formula & symmetry & functional & result \\
\hline
La2Co3Sn & R-3m & r2SCAN & resistivity–mean free path product along the worst axis 23.5 ×10⁻¹⁶ Ω m²; spin polarization P of the electric current 24 % \\
Sc6IrPd5 & Cmmm & r2SCAN & n(Sc 3d) per atom summed over filled states 1.8; band center ε_3d − E_F of occupied Sc states -2.60 eV; n(Ir 5d) per atom summed over filled states 8.1; band center ε_5d − E_F of occupied Ir states -3.04 eV; n(Pd 4d) per atom summed over filled states 9.3; band center ε_4d − E_F of occupied Pd states -3.72 eV \\
Zn2In2Ga & P4/mbm & r2SCAN & average Bader charge of Zn -0.12 e; average Bader charge of In 0.19 e; average Bader charge of Ga -0.15 e \\
C7H5BiMoO2 & C2/c & r²SCAN+rVV10 & n(Mo 4d) per atom summed over filled states 5.1; DOS-weighted average of E − E_VBM over occupied Mo 4d states -2.25 eV; n(H 1s) per atom summed over filled states 0.7; DOS-weighted average of E − E_VBM over occupied H 1s states -7.24 eV; n(C 2p) per atom summed over filled states 2.7; DOS-weighted average of E − E_VBM over occupied C 2p states -5.70 eV \\